Computed values

1. Na6ZnO4 [P6_3mc, #186]: r2SCAN+rVV10 bulk modulus K 64 GPa
2. CaAl2O4 [P21/m]: r²SCAN computed minimum vertical gap between the valence and conduction bands 5.90 eV